formula & symmetry & system & method & remark & result \\
\hline
c-silicon & - & substitutional Hf atom, in the growth that favours it most, with chemical potentials relative to the elements of -1.72 eV for Hf and 0 eV for Si & r2SCAN with HSE06 band edges & not checked against measurements & energy of formation for net charge +2 with the electron chemical potential at the VBM 3.73 eV; energy of formation for net charge 0 with the electron chemical potential at the VBM 4.02 eV; energy of formation for net charge -1 with the electron chemical potential at the VBM 5.84 eV; formation energy with the Fermi level at midgap 4.02 eV \\
YAl3N4 & Cm & interstitial C, an ordered alloy, in the growth that favours it most, with chemical potentials relative to the elements of 0 eV for C & r2SCAN with HSE06 band edges & a lower state may be missing; not checked against measurements & energy of formation for net charge +2 with the electron chemical potential at the VBM -1.09 eV; energy of formation for net charge +1 with the electron chemical potential at the VBM 0.74 eV; energy of formation for net charge 0 with the electron chemical potential at the VBM 3.21 eV; energy of formation for net charge -1 with the electron chemical potential at the VBM 5.83 eV; energy of formation for net charge -2 with the electron chemical potential at the VBM 8.93 eV; formation energy with the Fermi level at midgap 2.60 eV \\
alpha-Ga2O3 & R-3c & interstitial As, in the growth that favours it most, with chemical potentials relative to the elements of 0 eV for As & r2SCAN with HSE06 band edges & a lower state may be missing; not checked against measurements & energy of formation for net charge +2 with the electron chemical potential at the VBM 0.36 eV; energy of formation for net charge +1 with the electron chemical potential at the VBM 3.22 eV; energy of formation for net charge -1 with the electron chemical potential at the VBM 12.99 eV \\
hawleyite (cadmium sulphide) & - & Zn at an interstitial site, in the growth that favours it most, with chemical potentials relative to the elements of -0.35 eV for Zn & r2SCAN with HSE06 band edges & a lower state may be missing; not checked against measurements & energy of formation for net charge +2 with the electron chemical potential at the VBM -1.75 eV; formation energy with the Fermi level at midgap 0.36 eV \\